When PbAl3Te4 (space group P-3m1) is calculated with r2SCAN+rVV10, the ΔHf is -0.39 eV atom⁻¹.
When filled skutterudite LaRu4P12 is calculated with r2SCAN, the ΔHf is -0.77 eV atom⁻¹.
We ran r2SCAN+rVV10 on AgBiSeCl2 (space group Cmcm) and found that its ΔHf is -0.77 eV atom⁻¹.
We ran r2SCAN on Ba2TiSnO6 (space group P4mm) and found that its ΔHf is -2.94 eV atom⁻¹.
We ran r2SCAN+rVV10 on SrI2 (space group Pnma) and found that its ΔHf is -1.92 eV atom⁻¹. As measured, SrI2 (Pbca) has a formation enthalpy of -570 kJ/mol (298 K).
We ran HSE06 on ZrB2O4F2 (space group Amm2) and found that its ΔHf is -3.02 eV atom⁻¹.
We ran HSE06+D3 on Cd(NH3)I (space group R-3m) and found that its ΔHf is -0.39 eV atom⁻¹.
We ran r2SCAN+D4 on LuSeF (space group Pmmn) and found that its ΔHf is -2.99 eV atom⁻¹.